Computed values

According to r²SCAN with HSE06 band edges, Al<sub>i</sub> in ordered Ga<sub>1.75</sub>Al<sub>0.25</sub>O<sub>3</sub> (P-1, No. 2) (in the growth that favours it most) (remark: further charges may be stable) has a formation energy with Fermi level in mid gap of 0.99 eV.